Simulation summary

With HSEsol, we obtain for CaMgFeH6 (space group F-43m) (+1.5% biaxial strain in the (110) plane) a calculated E$_{g}$^dir of 3.882 eV.